Computed values

Co4SrO8 (#12) was studied in r²SCAN with spin–orbit coupling, where its MCA constant equals 0.0035 MJ/m³ and its E_MCA equals 0.0018 meV per magnetic atom.

GaInMg2La (#107) was studied in r2SCAN, where its average Bader volume of La equals 26.3 Å3, its average Bader volume of Mg equals 8.3 Å3, its average Bader volume of In equals 43.0 Å3 and its average Bader volume of Ga equals 37.9 Å3.

Ac2NSBr (#12) was studied in r²SCAN+rVV10 shifted to the HSE06 gap, where its theoretical offset of the absorption onset above the band gap equals 0.88 eV, its lowest photon energy with direct absorption coefficient α_dir ≥ 10 μm⁻¹ equals 3.41 eV, its linear absorption coefficient (direct transitions, 589 nm) equals 0.00 per μm and its ideal PCE at 0.5 μm absorber thickness (direct transitions only) equals 3.3 %.

CuRh3Cr2 (#123) was studied in r2SCAN, where its distance between the nearest chromium and rhodium atoms equals 2.61 Å and its distance between the nearest rhodium and copper atoms equals 2.63 Å.

Rh3Ca2As4 (#69) was studied in r2SCAN, where its magnetisation μ0M equals 0.042 T and its Fermi-level spin polarization equals 39 %.

Ag2KCs3Sb2 (#6) was studied in r²SCAN+rVV10, where its K0 equals 18 GPa.

Within r2SCAN, AlCo2 (#65) is found to have a shear modulus of 111 GPa, a modulus of elasticity in tension of 278 GPa, a Poisson's ratio ν of 0.25, a D_calc of 7.02 g/cm³, a hydrostatic bulk modulus of 186 GPa and an AU of 0.73.

Within r2SCAN, AuAg2AsS4 (#82) is found to have a conduction-band density-of-states effective mass of 0.080 m_e, an effective density of states in the conduction band at 300 K of 5.7e+17 cm^-3, a splitting between the lowest and second-lowest conduction bands of 2.27 eV, an effective hole mass of 0.76 m_e, a density-of-states mass md* for holes of 1.5 m_e and a valence band effective density of states Nv at 300 K of 4.8e+19 cm^-3.